Q: What does MVS give for hexagonal Ga5PdLa3 [P-62m]?
A: The average DOS within approximately ±0.2 eV of the Fermi level is 0.410 states/eV per atom.

Task: estimate the DFT (r2SCAN) result for tetragonal Cu3AgMo2Ni2 [P4mm].
Answer: ΔH_f 0.14 eV per atom

Task: estimate the MS-PBEl result for cubic TaScCa2O6 [Fm-3m].
Answer: ΔH_f -3.05 eV per atom

Task: estimate the LAK result for In3PBi2 [P4/mmm].
Answer: average DOS within approximately ±0.2 eV of the Fermi level 0.476 states/eV per atom

Task: estimate the sX-LDA result for trigonal Pt2HfS2Se4 [P3m1] (-2.4% biaxial strain parallel to (0001), zero out-of-plane strain).
Answer: theoretical minimum direct energy gap 1.216 eV

Task: estimate the rVV10 result for monoclinic C18H10I2N2 [P21/c].
Answer: hole eff. mass (directional harmonic avg.) 2.239 m0, polycrystalline shear modulus in the Voigt-Reuss-Hill approximation 5.14 GPa, VRH-averaged elastic modulus E 13.89 GPa and Poisson's ratio (Hill) 0.350

Q: What does mBEEF give for orthorhombic Al4AgPt2Co [Pmmm]?
A: The average DOS within approximately ±0.2 eV of the Fermi level is 0.285 states/eV per atom, the near-E_F spin polarization is -3.45 % and the largest single-site spin moment (m_max) is 1.093 Bohr magnetons.

Q: What does DFT (r2SCAN) give for trigonal Zn4S2SeTe [P3m1] (-1% strain applied along the [0001] axis)?
A: The electron effective mass is 0.17 m0.

Q: What does Hartree-Fock give for stannite-type SnCdCu2Te4 (+3% strain applied along the [110] axis) (remark: doubtful)?
A: The theoretical minimum direct energy gap is 6.074 eV.

Task: estimate the rev-vdW-DF2 result for orthorhombic potassium hydrosulfide [Pmm2].
Answer: electron effective mass 0.47 m0

Task: estimate the hybrid DFT (HSE06) result for MgMn2SeTe2 [Immm] (remark: not the ground state; doubtful).
Answer: theoretical VBM–CBM gap 0.33 eV

Task: estimate the DD-RSH-CAM result for ZnSe [P42/mnm] (+1.5% biaxial strain in the (100) plane, other dimensions held).
Answer: theoretical minimum direct energy gap 2.737 eV
Experiment gives unstrained ZnSe (zincblende, F-43m) a band gap of 2.7 eV (298 K).